Computed values

[GGA-PBEsol] HfSn₂S₄Se₂, two-dimensional structure, -2.4% equibiaxial in-plane strain (remark: doubtful): VBM depth below vacuum = 6.20 eV
[GGA-PBE] Bi3SbSe6, sheet, +2% uniaxial strain in its plane, at right angles to a shortest lattice vector: VBM depth below vacuum = 5.52 eV
[GGA-PBE] BiSbS₃, two-dimensional structure (remark: doubtful): VBM depth below vacuum = 6.14 eV
[r2SCAN meta-GGA] GeSe, sheet (remark: doubtful): VBM depth below vacuum = 5.95 eV
[DFT-LDA] Bi2Ga2As3Br3, sheet, on the lattice of Bi2In2As3Br3 (remark: doubtful): VBM depth below vacuum = 5.74 eV
[HSE06 hybrid DFT] SnGeS₂Se₂, two-dimensional structure (remark: doubtful): VBM depth below vacuum = 6.73 eV
[HSE06@PBE] WSSe, two-dimensional structure, -0.8% equibiaxial in-plane strain (remark: doubtful): VBM depth below vacuum = 5.95 eV
[GGA-PBEsol] Hf₂ZrS₄Se₂, two-dimensional structure, uniaxially strained by +0.8% along a shortest lattice vector: VBM depth below vacuum = 6.01 eV